{"formula": "CaMgGe2", "sg": "Pnma, orthorhombic", "xc": "DFT-r2SCAN", "ε_1 at 633 nm": 10, "imaginary part of the relative permittivity at 633 nm": 13}